Ta5Ge3 [I4/mcm, No. 140], As_Ge (10-fold site), doped with 8.33% arsenic / DFT-PBEsol / D(E) averaged from about 0.4 eV below to about 0.4 eV above EF: 0.405 states/eV per atom